Calculated properties

| Formula | Case | Functional | Remark | Result |
|---|---|---|---|---|
| Y–O hydrolysis (cluster: Y(OH)F(H₂O)-OY(OH)₂(H₂O), model for: Y₂O₃, reagent and solvent: water) | 3 further explicit waters, in pure water, hydrolysis | ωB97M-V/C-PCM//B3LYP-D4 | this method missed its lab check; includes the metal's uptake of water; the metal may hold too few waters; forms with a further bridge, which can be much lower, were left out | ΔG of the reactant complex vs. separated reactants (25 °C) -125.9 kJ mol⁻¹; ΔGTS relative to the free reactants for Y–O bond scission at 25 °C -59.5 kJ mol⁻¹; product-complex free energy at 25 °C, referenced to the free reactants -58.6 kJ mol⁻¹ |
| the aqueous cleavage of the Y-O bond of Y(OH)2(H2O)-OY(OH)2(H2O) (a cluster model of Y2O3) by H3PO4 | 3 further explicit waters, etchant at 1 mol/L, a path on which the metal first binds the new group | PBE0-D3(BJ)/SMD//B3LYP-D4 | this method missed its lab check; includes the metal's uptake of water; the metal may hold too few waters; forms with a further bridge, which can be much lower, were left out | ΔG of the reactant complex vs. separated reactants (25 °C) -112.1 kJ mol⁻¹; free-energy difference at 25 °C (first intermediate, with the bond intact and a non-water entering group attached to the metal, minus separated reactants) -130.3 kJ mol⁻¹; ΔG(IM2) relative to isolated reactants (bond unbroken, new metal-bound group other than H₂O, T = 25 °C) -136.4 kJ mol⁻¹; Gibbs free energy of TS3 (Y-O bond formation) relative to the separated reactants at 25 °C -124.6 kJ mol⁻¹; IM3 free energy (ΔG) measured from the separate reactants at 25 °C with a new group other than water attached to the metal before bond cleavage -130.0 kJ mol⁻¹; ΔG‡ of TS4 (H transfer) measured from the separated reactants at 25 °C -127.4 kJ mol⁻¹ |
| the aqueous cleavage of the Si-B bond of Si(OH)3-BH3⁻ (a cluster model of boron-doped silicon) by HF2⁻ | 3 further explicit waters, etchant at 1 mol/L, direct path with no adduct | ωB97M-V/SMD//B3LYP-D4 | this method missed its lab check; continuum solvation is poor at so high a charge | ΔG of the reactant complex vs. separated reactants (25 °C) 20.7 kJ mol⁻¹; TS1 Gibbs energy minus the sum of the isolated reactant Gibbs energies (H transfer, T = 25 °C) 106.3 kJ mol⁻¹; Gibbs energy change on forming the intermediate (bond not yet broken) from the isolated reactants at 25 °C 40.8 kJ mol⁻¹; Gibbs energy of the second transition state relative to the separated reactants (Si-F forms and Si-B breaks, 25 °C) 73.0 kJ/mol; product-complex free energy at 25 °C, referenced to the free reactants -97.3 kJ mol⁻¹ |
| the aqueous oxidation of the Si-Ge bond of SiH(OH)2-GeH3 (a cluster model of SiGe) by HO2⁻ | 3 further explicit waters, etchant at 1 mol/L, multistep oxidation | ωB97M-V/SMD//B3LYP-D4 | this method missed its lab check | ΔG of the reactant complex vs. separated reactants (25 °C) -13.2 kJ mol⁻¹; Gibbs free energy of the first transition state (Si-O bond formation) relative to the separated reactants at 25 °C 16.3 kJ mol⁻¹; G_rel of the intermediate (adduct, 25 °C, separated reactants as reference) -3.1 kJ mol⁻¹; ΔG(TS2) vs. separated reactants (Ge–O forming, Si–Ge and O–O breaking, H transfer, 25 °C) 14.8 kJ mol⁻¹; product-complex free energy at 25 °C, referenced to the free reactants -484.9 kJ mol⁻¹ |
| aqueous oxidation of the Si-Si bond of SiF-Si at a corner of a ten-atom cage cut from silicon and capped with H, as on a (111) face (a cluster model of silicon) by HO2⁻ | 3 further explicit waters, etchant at 1 mol/L, multistep oxidation | ωB97M-V/C-PCM//B3LYP-D4 | this method missed its lab check | ΔG of the reactant complex vs. separated reactants (25 °C) 26.1 kJ mol⁻¹; Gibbs free energy difference ΔG at 25 °C of transition state 1 (Si-O formation accompanied by H transfer) with respect to the sum of the isolated reactants 43.8 kJ mol⁻¹; Gibbs free energy of the first intermediate (adduct) relative to the separated reactants at 25 °C -17.2 kJ mol⁻¹; G(INT2) − G(separated reactants) at 25 °C (bond broken, new group on the center) -3.7 kJ mol⁻¹; Gibbs energy of the third transition state relative to the separated reactants (Si-O forms, O-O breaks and H transfer, 25 °C) 45.7 kJ/mol; product-complex free energy at 25 °C, referenced to the free reactants -512.4 kJ mol⁻¹ |
| acid hydrolysis of the Si–N bond in the silicon nitride cluster model Si(OH)₃-NH₂ by H₃O⁺ in aqueous solution | 3 further explicit waters, etchant at 1 mol/L, associative path | LC-ωPBE-D3(BJ)/SMD//B3LYP-D4 | this method missed its lab check | ΔG of the reactant complex vs. separated reactants (25 °C) -5.8 kJ mol⁻¹; Gibbs free energy of the first transition state (Si-O bond formation) relative to the separated reactants at 25 °C 4.7 kJ mol⁻¹; Gibbs free energy of the first intermediate (adduct) relative to the separated reactants at 25 °C -9.6 kJ mol⁻¹; ΔG(separated reactants → adduct Int2) at 25 °C 3.5 kJ mol⁻¹; free energy at 25 °C of the third activated complex (cleavage of the Si-N bond) with the separated reactants taken as zero 21.4 kJ mol⁻¹; product-complex free energy at 25 °C, referenced to the free reactants -66.6 kJ mol⁻¹ |
| water attack on the SiN_x model cluster Si(NH₂)₃-NH₂ in the aqueous phase with rupture of the Si–N bond | 3 further explicit waters, in pure water, associative path | DLPNO-CCSD(T)/CBS//B3LYP-D4 plus ωB97M-V/SMD solvation | this method missed its lab check | ΔG of the reactant complex vs. separated reactants (25 °C) 15.0 kJ mol⁻¹; Gibbs free energy of the first transition state (Si-O bond formation) relative to the separated reactants at 25 °C 83.5 kJ mol⁻¹; Gibbs free energy of the first intermediate (adduct) relative to the separated reactants at 25 °C -4.7 kJ mol⁻¹; ΔG(separated reactants → adduct Int2) at 25 °C -3.7 kJ mol⁻¹; free energy of the second transition state (Si–N bond breaking) relative to the isolated reactants at 25 °C -2.1 kJ mol⁻¹; product-complex free energy at 25 °C, referenced to the free reactants -60.8 kJ mol⁻¹ |
| the aqueous cleavage of the Si-P bond of SiH2(OH)-PH2 (a cluster model of phosphorus-doped silicon) by F⁻ | 3 further explicit waters, etchant at 1 mol/L, associative path | r2SCAN-D4/SMD//B3LYP-D4 | this method missed its lab check | ΔG of the reactant complex vs. separated reactants (25 °C) 15.4 kJ mol⁻¹; Gibbs free energy of the first transition state (Si-F bond formation) relative to the separated reactants at 25 °C 37.7 kJ mol⁻¹; Gibbs free energy of the first intermediate (adduct) relative to the separated reactants at 25 °C 28.8 kJ mol⁻¹; free energy of the second transition state (Si–P bond breaking) relative to the isolated reactants at 25 °C 39.1 kJ mol⁻¹; G(INT2) − G(separated reactants) at 25 °C (bond broken, new group on the center) 23.3 kJ mol⁻¹; Gibbs energy ΔG of transition state 3 (hydrogen transfer step) with respect to infinitely separated reactants at 25 °C 18.2 kJ mol⁻¹ |
| Si–Ge hydrolysis (cluster: SiF₃-GeH₃, model for: SiGe, reagent and solvent: water) | 3 further explicit waters, in pure water, associative path | ωB97M-V/SMD//B3LYP-D4 | this method missed its lab check | ΔG of the reactant complex vs. separated reactants (25 °C) 21.3 kJ mol⁻¹; Gibbs free energy difference ΔG at 25 °C of transition state 1 (Si-O formation accompanied by H transfer) with respect to the sum of the isolated reactants 52.7 kJ mol⁻¹; G_rel of the intermediate (adduct, 25 °C, separated reactants as reference) 16.1 kJ mol⁻¹; free energy of the second transition state (Si–Ge bond breaking and 2 hydrogen transfers) with respect to the isolated reactants at 25 °C 76.2 kJ mol⁻¹; product-complex free energy at 25 °C, referenced to the free reactants -73.5 kJ mol⁻¹ |
| Ge-Ge bond cleavage in GeH(GeH₃)F-GeH₃ (a cluster model of germanium) by HF₂⁻ in aqueous solution | 3 further explicit waters, etchant at 1 mol/L, associative path | r2SCAN-D4/SMD//B3LYP-D4 | this method missed its lab check | ΔG of the reactant complex vs. separated reactants (25 °C) 29.2 kJ mol⁻¹; Gibbs free energy of the first intermediate (adduct) relative to the separated reactants at 25 °C 20.5 kJ mol⁻¹; G(INT2) − G(separated reactants) at 25 °C (bond broken, new group on the center) 120.1 kJ mol⁻¹; ΔG(TS3, 2 H transfers) vs. separated reactants at 25 °C 127.8 kJ mol⁻¹; product-complex free energy at 25 °C, referenced to the free reactants 4.6 kJ mol⁻¹ |
| H₂SO₄-mediated Ta–O bond scission in the Ta₂O₅ model cluster TaO(OH)₂-OTaO(OH)₂ in water | 3 further explicit waters, etchant at 1 mol/L, its parts already together, a path on which the metal first binds the new group | r2SCAN-D4/SMD//B3LYP-D4 | this method missed its lab check; includes the metal's uptake of water; the metal may hold too few waters; forms with a further bridge, which can be much lower, were left out | ΔG of the reactant complex vs. separated reactants (25 °C) -98.2 kJ mol⁻¹; Gibbs free energy difference ΔG at 25 °C of transition state 1 (Ta-O formation accompanied by H transfer) with respect to the sum of the isolated reactants -89.0 kJ mol⁻¹; free-energy difference at 25 °C (first intermediate, with the bond intact and a non-water entering group attached to the metal, minus separated reactants) -131.6 kJ mol⁻¹; relative Gibbs energy of TS2 (hydrogen transfer, 25 °C, separated reactants as zero) -101.8 kJ mol⁻¹; ΔG(IM2) relative to isolated reactants (bond unbroken, new metal-bound group other than H₂O, T = 25 °C) -101.1 kJ mol⁻¹; IM3 free energy (ΔG) measured from the separate reactants at 25 °C with a new group other than water attached to the metal before bond cleavage -83.6 kJ mol⁻¹ |
| aqueous cleavage of the Si-O bond of Si(OH)3-OH by acetic acid | 3 further explicit waters, etchant at 1 mol/L, associative path | r2SCAN-D4/SMD//B3LYP-D4 | this method missed its lab check | ΔG of the reactant complex vs. separated reactants (25 °C) 11.7 kJ mol⁻¹; Gibbs free energy difference ΔG at 25 °C of transition state 1 (Si-O formation accompanied by H transfer) with respect to the sum of the isolated reactants 55.4 kJ mol⁻¹; Gibbs free energy of the first intermediate (adduct) relative to the separated reactants at 25 °C 46.4 kJ mol⁻¹; ΔG(separated reactants → adduct Int2) at 25 °C 46.3 kJ mol⁻¹; free energy of the second transition state (Si–O bond breaking) relative to the isolated reactants at 25 °C 60.7 kJ mol⁻¹; product-complex free energy at 25 °C, referenced to the free reactants 27.1 kJ mol⁻¹ |
| the aqueous cleavage of the Si-F bond of Si(SiH3)3-F (a cluster model of silicon after a halogen's etch) by acid hydrolysis with H3O⁺ | 1 further explicit water, etchant at 1 mol/L, direct path with no adduct | DLPNO-CCSD(T)/CBS//B3LYP-D4 plus ωB97M-V/SMD solvation | this method missed its lab check; with so few waters the separated reactants lie too high, so the etchant seems too reactive | ΔG of the reactant complex vs. separated reactants (25 °C) 34.1 kJ mol⁻¹; product-complex free energy at 25 °C, referenced to the free reactants 79.3 kJ mol⁻¹ |
| HCl-mediated Ge–O bond scission in the GeO₂ model cluster Ge(OH)₂F-OGe(OH)₃ in water | 3 further explicit waters, etchant at 1 mol/L, its parts already together, associative path | r2SCAN-D4/SMD//B3LYP-D4 | this method missed its lab check | ΔG of the reactant complex vs. separated reactants (25 °C) 4.2 kJ mol⁻¹; Gibbs free energy of the first transition state (Ge-Cl bond formation) relative to the separated reactants at 25 °C 9.0 kJ mol⁻¹; Gibbs free energy of the first intermediate (adduct) relative to the separated reactants at 25 °C -3.6 kJ mol⁻¹; relative Gibbs energy of TS2 (hydrogen transfer, 25 °C, separated reactants as zero) 4.3 kJ mol⁻¹; ΔG(separated reactants → adduct Int2) at 25 °C 6.4 kJ mol⁻¹; free energy at 25 °C of the third activated complex (cleavage of the Ge-O bond) with the separated reactants taken as zero 27.6 kJ mol⁻¹ |
| aqueous oxidation of the Si-Ge bond of SiH-Ge at a corner of a ten-atom cage cut from silicon and capped with H, as on a (111) face, with Si elsewhere (a cluster model of SiGe) by H2O2 | 3 further explicit waters, etchant at 1 mol/L, multistep oxidation | ωB97M-V/SMD//B3LYP-D4 | this method missed its lab check | ΔG of the reactant complex vs. separated reactants (25 °C) 28.9 kJ mol⁻¹; G_rel of the intermediate (adduct, 25 °C, separated reactants as reference) 99.7 kJ mol⁻¹; ΔG(TS2) vs. separated reactants (Ge–O forming, Si–Ge and O–O breaking, H transfer, 25 °C) 139.4 kJ mol⁻¹; product-complex free energy at 25 °C, referenced to the free reactants -374.3 kJ mol⁻¹ |
| HF-mediated Si–O bond scission in the SiO₂ model cluster Si(OH)₃-OSiH₃ in water | 2 further explicit waters, etchant at 1 mol/L, associative path | DLPNO-CCSD(T)/CBS//B3LYP-D4 plus ωB97M-V/SMD solvation | this method missed its lab check | ΔG of the reactant complex vs. separated reactants (25 °C) 26.1 kJ mol⁻¹; ΔG‡(TS1) relative to separated reactants (Si–F formation + 2 H transfers, 25 °C) 72.3 kJ mol⁻¹; Gibbs free energy of the first intermediate (adduct) relative to the separated reactants at 25 °C 59.8 kJ mol⁻¹; ΔG(separated reactants → adduct Int2) at 25 °C 45.2 kJ mol⁻¹; product-complex free energy at 25 °C, referenced to the free reactants 12.9 kJ mol⁻¹ |